Compound, Symmetry, Case, Method, Average O–B bond length (2 bonds) for the defect O atom closer to its nearest B [angstrom], Mean bond length d_O–B over 2 bonds of the defect O whose shortest bond to B is the longer of the two [angstrom]
h-BN, P63/mmc, "O on N's site next to O on N's site, at the measured lattice, charge -1, C1 symmetry", PBEsol, 1.382, 1.417